beta-silicon nitride, As at the N position, charge -1, spin 1/2, on the N site with 3 Si at a mean 1.74 Å, about C1 symmetry, nucleus: N with 3 Si at 1.70 to 1.77 Å, 1.77 Å from the atom with the most spin by r2SCAN on HSE06 geometries (remark: this charge is never the stable one) => CQ(¹⁴N) -2.33 MHz, N↑ − N↓ in the atom's Voronoi cell 0.056 electrons
wurtzite gallium nitride, complex formed by a missing Ga atom and B at the Ga position, charge -2, spin 1/2, about C1 symmetry, nucleus: N with 1 B at 1.60 Å and 2 Ga at 1.99 to 2.00 Å, with the most spin by r2SCAN on HSE06 geometries => CQ(¹⁴N) 3.31 MHz, N↑ − N↓ in the atom's Voronoi cell 0.808 electrons